First-principles data

| Compound | Symmetry | Functional | Enthalpy of formation [eV/atom] |
|---|---|---|---|
| Ba2MnZn2As2O2 | I4/mmm | DFT-r2SCAN | -1.56 |